First-principles data

Calculations on PtSnTiS6 in R3 with rVV10 yield a harmonic mean of the directional hole effective masses of 0.956 m₀. Calculations on W4Lu3YN12 in C2 with r²SCAN yield a harmonic mean of the directional hole effective masses of 0.901 m₀ and an YWN3–LuWN3 mixing energy (C2/c endmembers as reference) of 6.176 meV per atom. With r²SCAN, we obtain for Al2Ga2Te3Se3 in P1 a harmonic mean of the directional hole effective masses of 0.585 m₀ and a GaAlTe3–GaAlSe3 mixing energy (Cc endmembers as reference) of 31.88 meV per atom. Calculations on Ba4Zn2As2BiSb in Pm with N12 (remark: doubtful: the gap is so narrow that the bands may be inverted) yield a harmonic mean of the directional hole effective masses of 0.096 m₀. Calculations on In4GaP5 in I-4m2 with GGA-PBEsol yield a harmonic mean of the directional hole effective masses of 0.132 m₀, a modulus of rigidity (Hill average) of 34.97 GPa, an aggregate Young's modulus Y (VRH) of 89.88 GPa, a C11 of 123.2 GPa and a C12 of 30.70 GPa. Calculations on Cs2CuAuI6 in I4/mmm with GGA-PBEsol yield a harmonic mean of the directional hole effective masses of 0.297 m₀, a modulus of rigidity (Hill average) of 6.33 GPa, an aggregate Young's modulus Y (VRH) of 16.42 GPa, a C11 of 25.70 GPa and a C12 of 13.16 GPa. Calculations on ZnBeTe2 in Cm with GGA-PBEsol yield a harmonic mean of the directional hole effective masses of 0.255 m₀, a modulus of rigidity (Hill average) of 30.26 GPa, an aggregate Young's modulus Y (VRH) of 76.70 GPa, a Poisson's ratio (Voigt–Reuss–Hill average) of 0.267, a polycrystalline longitudinal elastic wave velocity vl of 4.172 km s⁻¹ and a transverse sound velocity vt of the polycrystalline aggregate of 2.352 km s⁻¹. Calculations on Cu2LiCsBr4 in I222 with BLYP yield a harmonic mean of the directional hole effective masses of 1.971 m₀. With GGA-PBEsol, we obtain for Mg6Hg4SeSTe8 in Pm a harmonic mean of the directional hole effective masses of 0.145 m₀, a modulus of rigidity (Hill average) of 12.90 GPa, an aggregate Young's modulus Y (VRH) of 34.91 GPa, a frequency of the highest optical mode at Γ in the computed cell of 276.3 cm⁻¹, a Mg3Hg2STe4–Mg3Hg2SeTe4 mixing energy (R3m endmembers as reference) of -0.919 meV per atom and a Poisson's ratio (Voigt–Reuss–Hill average) of 0.353. With r²SCAN, we obtain for MoSnPtS6 in P312 (remark: doubtful: the gap is so narrow that the bands may be inverted) a harmonic mean of the directional hole effective masses of 0.660 m₀. With vdW-DF-C09, we obtain for Bi4SeS3Cl4 in Pm a harmonic mean of the directional hole effective masses of 0.646 m₀. With GGA-PBEsol, we obtain for KGeTe3 in P-1 (remark: doubtful) a harmonic mean of the directional hole effective masses of 0.743 m₀.